DFT results

At the DFT-PBEsol level, MnFeNi intermetallic (P3m1) (remark: without LO-TO splitting) shows a highest phonon wavenumber at q = 0 (without LO–TO splitting) of 344 cm-1. According to WC, N substituting for O (N_O) (4-fold site) in monoclinic hafnium oxide (P21/c) (12.5% N) has a calculated widest DOS gap near the Fermi level EF of 3.068 eV and a calculated highest occupied to lowest unoccupied eigenvalue gap of 0.000 eV. In the lab, undoped HfO2 (monoclinic, P21/c) shows a band gap of 5.7 eV. At the MACE-MPA-0 (machine-learned potential) level, Si substituting for B in CsBe2BO3F2 (R32) (1 in 4) (remark: doubtful) shows a substitution energy of 1.94 eV. According to r2SCAN+rVV10, Te substituting for I (Te_I) (3-fold site) in I2 N2 Pd3 Y1 (Cc) (1 in 8) (remark: doubtful: it includes the strain energy of another functional's geometry) has a substitution energy of 1.02 eV. According to PET-MAD-S 1.6+D3(BJ) (machine-learned potential), a freestanding sheet of Bi2 Sb2 Se1 Te5 (C2/m) (2 layers) has a cleavage energy of 0.34 J/m^2. At the DFT-PBEsol level, Ge3 S2 Se1 Sn3 Te3 (Cm) shows an average volume per atom of 25.5 Å³ per atom. According to DFT-PBE, the (001) surface of hessite (silver telluride) (7.7 Å film) has a mean nearest-neighbour distance of 2.755 Å, a distance between the top and bottom atomic planes of the slab of 4.753 Å and a shortest interatomic contact of 2.713 Å. According to RPBE, a freestanding sheet of Bi1 Sb1 Sn1 Te4 (R3m) (1 layer) (remark: doubtful) has an ionization potential of 4.77 eV. At the r2SCAN+D3(BJ) level, Hf2TiSe6 (C2/m) shows an average volume per atom of 24.1 Å³ per atom. At the PET-OMat-S (machine-learned potential) level, the (111) surface of palladium diselenide (PdSe2) (Pa-3) (7.2 Å film) shows a γ_surf of 0.57 J/m^2. At the SCAN level, Ga substituting for Sn (Ga_Sn) in Mg2SnSe3 (magnesium tin selenide) (Immm) (1 in 5) (remark: doubtful: it includes the strain energy of another functional's geometry) shows a substitution energy of 0.02 eV. According to DFT-PBE, Al2PBi (R-3m) (under -1.2% of biaxial strain in the (0001) plane) has a density of states within about 0.4 eV of the Fermi energy of 0.375 states/eV per atom. At the WC level, the (111) surface of L12 Au3Cu (11.5 Å film) (remark: doubtful) shows a density of states within about 0.2 eV of the Fermi energy of 0.420 states/eV per atom. At the PET-OMat-S (machine-learned potential) level, a neutral Se self-interstitial (Se_i) in ordered HfSe0.75Te1.25 (P3m1) (36-atom cell, from the pure elements) (remark: doubtful: it includes the strain energy of another functional's geometry) shows a formation energy E_f of 1.88 eV. According to DFT-PBE, the (110) surface of B2 HfRu (11.3 Å film) (remark: doubtful: it includes the strain energy of another functional's geometry) has a γ_surf of 2.35 J/m^2. At the DFT-PBEsol level, Si3C2Ge (C2) shows a Voigt–Reuss–Hill shear modulus of 111.8 GPa and a Hill Young's modulus EH of 269.1 GPa. At the BLYP level, the (010) surface of C1 N2 Nb1 Ta2 (Amm2) (4.6 Å film) (remark: doubtful: it includes the strain energy of another functional's geometry) shows a γ_surf of 2.93 J/m^2. At the DFT (r2SCAN) level, a freestanding sheet of antimony selenide (Sb2Se3) shows a calculated energy gap of 1.24 eV. According to rVV10, Sb2 Se2 Sn1 Te2 (R3m) has a c44 of 25.49 GPa and a ν (Hill average) of 0.260. At the DFT-PBEsol level, the (0001) surface of dhcp cobalt (P63/mmc) (4.0 Å film) shows a γ_surf of 2.43 J/m^2. Experimentally, Co (Fm-3m) has a mean surface energy of 2.282 J/m² (high temperature, near melting point). According to DFT-PBEsol, the (100) surface of F1 Te1 Y1 (P4/nmm) (12.2 Å film) has an ionization potential of 4.50 eV. At the DFT (r2SCAN) level, La9Pd2Pt4 intermetallic (P1) shows a heat of formation of -0.95 eV/atom. At the DFT-PBEsol level, the (001) surface of rocksalt indium arsenide (14.1 Å film) shows a density of states within about 0.2 eV of the Fermi energy of 0.595 states/eV per atom. According to PBE+D3(BJ), SnPtS4 (tin platinum sulfide) (C2/m) has a calculated Eg (direct) of 1.430 eV. According to DFT-PBEsol, a slab model of the (001) surface of lithium nitride hydride (Li4NH) (about 10 Å thick, with Na for the outermost Li) has a distance between the outermost atomic planes of 9.828 Å and a distance from a substituted site to the nearest host atom in the film of 2.215 Å. According to r2SCAN+D3(BJ), a freestanding sheet of ordered InTe0.5Se0.5 (R3m) (1 layer) (remark: doubtful) has an electron affinity of 4.03 eV. At the PET-OMat-S (machine-learned potential) level, Al3 As5 Ga2 In1 P1 (Cm) shows a heat of formation of -0.39 eV/atom. At the DFT-PBE level, K2PdH4 (potassium palladium hydride) (I4/mmm) (remark: doubtful: it includes the strain energy of another functional's geometry) shows a heat of formation of -0.29 eV/atom. According to MS2, a (11-20) film of CaAlSi (about 10 Å thick (on the ordered crystal's own axes)) has a density of states within about 0.2 eV of the Fermi energy of 0.407 states/eV per atom. According to DFT (r2SCAN), BeGa2O4 (beryllium gallium oxide) (P21/m) has a heat of formation of -2.29 eV/atom. According to r2SCAN+rVV10, a freestanding sheet of ordered W0.5Mo0.5Se2 (Pm) (2 layers) (remark: doubtful) has an electron affinity of 3.97 eV. According to DFT (LDA), the (100) surface of D022 vanadium trialuminide (7.5 Å film) (remark: doubtful: it includes the strain energy of another functional's geometry) has a γ_surf of 2.16 J/m^2.